Calculated properties

half-Heusler TaFeSb by DD-r²SCANH with spin-orbit coupling -> excess of the smallest direct bandgap over the fundamental bandgap at the DD-r2SCANH level 0.69 eV
LiAg2SbSeS3 (#1) by DD-r²SCANH with spin-orbit coupling -> excess of the smallest direct bandgap over the fundamental bandgap at the DD-r2SCANH level 0.00 eV
ZrSn3O8 (#10) by DD-r²SCANH with spin-orbit coupling -> excess of the smallest direct bandgap over the fundamental bandgap at the DD-r2SCANH level 0.00 eV
BaCN2 (barium cyanamide) (#62) by DD-r²SCANH with spin-orbit coupling -> excess of the smallest direct bandgap over the fundamental bandgap at the DD-r2SCANH level 0.06 eV
BeAlF5 (#15) by DD-r²SCANH -> excess of the smallest direct bandgap over the fundamental bandgap at the DD-r2SCANH level 0.05 eV
PtSn2O6 (P42/mnm) by DD-r²SCANH with spin-orbit coupling -> excess of the smallest direct bandgap over the fundamental bandgap at the DD-r2SCANH level 0.00 eV
ordered In0.75Ga0.25S (#6) by DD-r²SCANH with spin-orbit coupling -> excess of the smallest direct bandgap over the fundamental bandgap at the DD-r2SCANH level 0.43 eV
CaSiTeO6 (#149) by DD-r²SCANH with spin-orbit coupling -> excess of the smallest direct bandgap over the fundamental bandgap at the DD-r2SCANH level 0.24 eV